ring fragment cyclo[C(C(CH2)(CH3))CHCHC(CH3)CHCH] adsorbed on the Ru(10-11) facet was studied in detailed balance with unit sticking on RPBE//rev-vdW-DF2 (remark: the same calculation in rev-vdW-DF2 missed its lab check on binding energies), where its log10 of the desorption rate constant in s⁻¹ at 200 °C equals 3.8, its log10 of the desorption rate constant in s⁻¹ at 300 °C equals 6.7 and its log10 of the desorption rate constant in s⁻¹ at 400 °C equals 8.7.